BaMgAsBr (P4/nmm), (110) in-plane biaxial strain of +1% | hybrid DFT (HSE06) | volume: 29.9 Å³/atom
Cs3Cu3As2 (R-3m) | hybrid DFT (HSE06) | formation energy: -0.39 eV/atom